compound	space group	system	functional	result
hexagonal HfNi₃	P6₃/mmc, No. 194	r2SCAN structure	HSE06	product ρλ of resistivity and mean free path (constant mean free path, along a) 46.3 ×10⁻¹⁶ Ω m²; product ρλ of resistivity and mean free path (constant mean free path, along c) 16.4 ×10⁻¹⁶ Ω m²; product ρλ of resistivity and mean free path (constant mean free path, from the conductivity's mean over directions) 28.8 ×10⁻¹⁶ Ω m²
orthorhombic B₆Rh₈Sr₃	Fmmm, No. 69	r2SCAN structure, axes a < b < c	HSE06	product ρλ of resistivity and mean free path (constant mean free path, along a) 23.2 ×10⁻¹⁶ Ω m²; product ρλ of resistivity and mean free path (constant mean free path, along b) 26.2 ×10⁻¹⁶ Ω m²; product ρλ of resistivity and mean free path (constant mean free path, along c) 29.3 ×10⁻¹⁶ Ω m²; product ρλ of resistivity and mean free path (constant mean free path, from the conductivity's mean over directions) 26.0 ×10⁻¹⁶ Ω m²
orthorhombic B₂CoTa	Pnma, No. 62	r2SCAN structure, axes b < a < c	r²SCAN	product ρλ of resistivity and mean free path (constant mean free path, along a) 35.3 ×10⁻¹⁶ Ω m²; product ρλ of resistivity and mean free path (constant mean free path, along b) 28.0 ×10⁻¹⁶ Ω m²; product ρλ of resistivity and mean free path (constant mean free path, along c) 26.5 ×10⁻¹⁶ Ω m²; product ρλ of resistivity and mean free path (constant mean free path, from the conductivity's mean over directions) 29.5 ×10⁻¹⁶ Ω m²
monoclinic Mo₃Si₄Y₂	P2₁/c, No. 14	r2SCAN structure, axes c < a < b	r²SCAN	product ρλ of resistivity and mean free path (constant mean free path, from the conductivity's mean over directions) 53.0 ×10⁻¹⁶ Ω m²
orthorhombic LuNi	Pnma, No. 62	r2SCAN structure, axes b < c < a	r²SCAN+SOC	product ρλ of resistivity and mean free path (constant mean free path, along a) 13.4 ×10⁻¹⁶ Ω m²; product ρλ of resistivity and mean free path (constant mean free path, along b) 10.5 ×10⁻¹⁶ Ω m²; product ρλ of resistivity and mean free path (constant mean free path, along c) 26.2 ×10⁻¹⁶ Ω m²; product ρλ of resistivity and mean free path (constant mean free path, from the conductivity's mean over directions) 14.4 ×10⁻¹⁶ Ω m²
monoclinic Cu₅S₇Sn₂	C2, No. 5	r2SCAN structure, axes b < c < a	PBEsol	product ρλ of resistivity and mean free path (constant mean free path, from the conductivity's mean over directions) 35.9 ×10⁻¹⁶ Ω m²
CsCl-type MgRh	Pm-3m	r2SCAN structure	HSE06	product ρλ of resistivity and mean free path (constant mean free path) 7.85 ×10⁻¹⁶ Ω m²
hexagonal Bi₂CuZr₆	P6̄2m, No. 189	r2SCAN structure	r²SCAN+SOC	product ρλ of resistivity and mean free path (constant mean free path, along a) 49.1 ×10⁻¹⁶ Ω m²; product ρλ of resistivity and mean free path (constant mean free path, along c) 8.86 ×10⁻¹⁶ Ω m²; product ρλ of resistivity and mean free path (constant mean free path, from the conductivity's mean over directions) 19.5 ×10⁻¹⁶ Ω m²
tetragonal LaRh₂Si₂	I4/mmm, No. 139	r2SCAN structure	HSE06	product ρλ of resistivity and mean free path (constant mean free path, along a) 25.0 ×10⁻¹⁶ Ω m²; product ρλ of resistivity and mean free path (constant mean free path, along c) 11.3 ×10⁻¹⁶ Ω m²; product ρλ of resistivity and mean free path (constant mean free path, from the conductivity's mean over directions) 17.8 ×10⁻¹⁶ Ω m²
ZrSi2-type Ge₂Lu	-	r2SCAN structure, axes c < a < b	r²SCAN	product ρλ of resistivity and mean free path (constant mean free path, along a) 12.2 ×10⁻¹⁶ Ω m²; product ρλ of resistivity and mean free path (constant mean free path, along b) 22.9 ×10⁻¹⁶ Ω m²; product ρλ of resistivity and mean free path (constant mean free path, along c) 9.45 ×10⁻¹⁶ Ω m²; product ρλ of resistivity and mean free path (constant mean free path, from the conductivity's mean over directions) 13.0 ×10⁻¹⁶ Ω m²
hexagonal AlAuSc	P6̄2c, No. 190	r2SCAN structure	r²SCAN	product ρλ of resistivity and mean free path (constant mean free path, along a) 42.5 ×10⁻¹⁶ Ω m²; product ρλ of resistivity and mean free path (constant mean free path, along c) 15.3 ×10⁻¹⁶ Ω m²; product ρλ of resistivity and mean free path (constant mean free path, from the conductivity's mean over directions) 26.6 ×10⁻¹⁶ Ω m²
zirconium carbosulfide MAX phase	-	r2SCAN structure	LAK	product ρλ of resistivity and mean free path (constant mean free path, along a) 23.9 ×10⁻¹⁶ Ω m²; product ρλ of resistivity and mean free path (constant mean free path, along c) 50.9 ×10⁻¹⁶ Ω m²; product ρλ of resistivity and mean free path (constant mean free path, from the conductivity's mean over directions) 29.1 ×10⁻¹⁶ Ω m²